DFT results

We ran PBEsol on InMg₂AgTe₄ (I4̄2m) and found that its bulk modulus is 40 GPa.
We ran r2SCAN on zinc oxysulfate (P2₁/m) and found that its density is 3.89 g/cm³, its energy above competing phases is 6 meV/atom and its cohesive energy is 4.13 eV/atom.
When Sn₃Pd₅Ba (Cmcm) is calculated with r2SCAN, the net moment is 0.00 μB/atom.
In experiments on GaTe (C2/m), the band gap is 1.66 eV (layered, 300 K). We ran HSE06 on monoclinic gallium telluride (C2/m) and found that its calculated band gap is 1.44 eV.